Calculated properties

pristine Ru(0001) compared with an amorphous Si3N4 surface carrying 4.3 NH2 and 4.3 NH groups per nm², initial uptake of bis(2,4-dimethylpentadienyl)ruthenium after the inhibitor acetic acid (100 Pa; a layer with a one-molecule gap in each cell wherever it stays), precursor at 10 Pa
functional: transition-state theory on r2SCAN+rVV10 (no better than guessing on published processes)
remark: this method missed its lab check on sticking probabilities; first steps on ideal surfaces, not a film's selectivity; one patch of a glass that a learned potential made; the slab has a lower form; this approach missed its lab check on selectivity; uptake on Ru(0001) is rough; uptake on Si3N4 may be too low
log10 of the uptake rate ratio of Ru(0001) to Si3N4 at 150 °C: 10.6
log10 of the uptake rate ratio of Ru(0001) to Si3N4 at 250 °C: 8.5
log10 of the uptake rate ratio of Ru(0001) to Si3N4 at 350 °C: 7.0